DFT results

HSE06 predicts that a defect pair of a chlorine-on-oxygen substitution and a hydrogen interstitial (Cl_O–Hᵢ) in monoclinic ZrO₂ (space group P2₁/c, monoclinic) (charge -1, spin 1/2, on the O site with 3 Zr at a mean 2.09 Å, about C1 symmetry, nucleus: H with 2 Zr at 1.94 to 2.11 Å and 1 O at 2.20 Å, part of the defect, 3.52 Å from the atom with the most spin) has an isotropic component of the ¹H hyperfine tensor of -0.10 MHz, an axial component b of the ¹H hyperfine tensor (with A∥ = a + 2b) of 1.35 MHz and a spin density integrated over the atom's Voronoi cell of 0.009 electrons.